Calculations on Cs3Cr2Br3Cl6 (space group R3m) with DFT-PBE yield a density ρ of 3.45 g/cc, an energy relative to competing phases of 18 meV per atom and a cohesion energy of 3.14 eV atom⁻¹.
With DFT-r2SCAN, we obtain for HfZrNi2 (space group Pmma) a density ρ of 9.89 g/cc, a cohesion energy of 5.82 eV atom⁻¹ and a DOS(E$_F$) of 0.52 per eV per atom.
With r2SCAN+rVV10, we obtain for BeP2O5F2 (space group Pbcm) a density ρ of 2.17 g/cc, an energy relative to competing phases of 86 meV per atom and a cohesion energy of 5.28 eV atom⁻¹.
Calculations on Ir$_6$Mn$_6$Re (space group Immm, No. 71) with DFT-r2SCAN yield a density ρ of 15.43 g/cc, an energy relative to competing phases of 46 meV per atom, a cohesion energy of 5.76 eV atom⁻¹ and a DOS(E$_F$) of 0.59 per eV per atom.
With r2SCAN+D4, we obtain for AsF$_{10}$NS$_2$ (space group P2$_1$, No. 4) a density ρ of 2.69 g/cc and an energy relative to competing phases of 61 meV per atom.
Calculations on Ba$_2$CoO$_6$Ru (space group I4/mmm, No. 139) with DFT-r2SCAN yield a density ρ of 6.84 g/cc, an energy relative to competing phases of 38 meV per atom and a cohesion energy of 5.26 eV atom⁻¹.
With r2SCAN+rVV10, we obtain for FO$_2$Tl$_2$ (space group C2/m, No. 12) a density ρ of 7.73 g/cc, an energy relative to competing phases of 110 meV per atom and a cohesion energy of 3.38 eV atom⁻¹.
With DFT-PBE, we obtain for CuNdS$_2$ (space group P2$_1$/c, No. 14) a density ρ of 5.61 g/cc and an energy relative to competing phases of -30 meV per atom.
Calculations on Ta3Os4IrB2 (space group P4/mbm) with DFT-PBE yield a density ρ of 18.28 g/cc, an energy relative to competing phases of 70 meV per atom, a cohesion energy of 8.20 eV atom⁻¹ and a DOS(E$_F$) of 0.33 per eV per atom.
Calculations on CaO$_2$Pd (space group C2/m, No. 12) with r2SCAN+rVV10 yield a density ρ of 5.72 g/cc, an energy relative to competing phases of 117 meV per atom and a cohesion energy of 5.00 eV atom⁻¹.
With DFT-r2SCAN, we obtain for ScNbS2 (space group P63/mmc) a density ρ of 5.10 g/cc, a cohesion energy of 5.61 eV atom⁻¹ and a DOS(E$_F$) of 0.42 per eV per atom.
With r2SCAN+rVV10, we obtain for Br$_6$Cs$_2$MoNa (space group Fm$\bar{3}$m, No. 225) a density ρ of 4.43 g/cc, an energy relative to competing phases of 7 meV per atom and a cohesion energy of 3.29 eV atom⁻¹.
Calculations on cubic antifluorite Cl$_6$IrK$_2$ with DFT-PBE yield a density ρ of 3.26 g/cc, an energy relative to competing phases of -81 meV per atom, a cohesion energy of 3.18 eV atom⁻¹ and a DOS(E$_F$) of 0.74 per eV per atom.
Calculations on As$_3$Mn$_4$Na (space group P4/mmm, No. 123) with DFT-r2SCAN yield a density ρ of 4.68 g/cc and a cohesion energy of 3.31 eV atom⁻¹.
Calculations on Au$_2$Cs$_3$Sn$_2$ (space group P$\bar{4}$2m, No. 111) with DFT-PBE yield a density ρ of 4.73 g/cc, an energy relative to competing phases of 50 meV per atom and a cohesion energy of 2.38 eV atom⁻¹.
With DFT-PBE, we obtain for B$_2$Ir$_7$Lu$_3$ (space group R$\bar{3}$m, No. 166) (ISPIN = 1) a density ρ of 16.79 g/cc, a cohesion energy of 7.07 eV atom⁻¹ and a DOS(E$_F$) of 0.89 per eV per atom.
Calculations on PrAs (praseodymium arsenide) (space group P4/mmm, No. 123) with r2SCAN+rVV10 yield a density ρ of 7.26 g/cc, an energy relative to competing phases of 481 meV per atom and a DOS(E$_F$) of 0.28 per eV per atom. In experiments on PrAs (NaCl type, Fm-3m), the density is 6.606 g/cm³.
Calculations on Ba$_4$Bi$_2$O (space group I4mm, No. 107) with DFT-r2SCAN yield a density ρ of 6.16 g/cc, an energy relative to competing phases of -76 meV per atom and a cohesion energy of 3.93 eV atom⁻¹.
With r2SCAN+U, we obtain for CsFeO$_2$ (space group P2$_1$2$_1$2$_1$, No. 19) a density ρ of 4.91 g/cc.
Calculations on Ac$_2$MgO$_6$Si (space group Fm$\bar{3}$m, No. 225) with DFT-r2SCAN yield a density ρ of 8.57 g/cc, an energy relative to competing phases of 37 meV per atom and a cohesion energy of 6.48 eV atom⁻¹.
Calculations on elpasolite K2NaScF6 (space group Fm-3m) with r2SCAN+rVV10 yield a density ρ of 2.93 g/cc, an energy relative to competing phases of -27 meV per atom and a cohesion energy of 4.86 eV atom⁻¹.
With r2SCAN+U+rVV10, we obtain for VO (vanadium monoxide) (space group P6$_3$/mmc, No. 194) a density ρ of 5.63 g/cc. Experiment gives VO (Fm-3m) a density of 5.758 g/cm³.
Calculations on AuV2F3 (space group I4/mmm) with r2SCAN+U yield a density ρ of 5.88 g/cc, an energy relative to competing phases of 665 meV per atom and a DOS(E$_F$) of 0.64 per eV per atom.
Calculations on Cs$_2$IrO$_6$Pt (space group P$\bar{3}$m1, No. 164) with DFT-r2SCAN yield a density ρ of 6.65 g/cc and a cohesion energy of 4.21 eV atom⁻¹.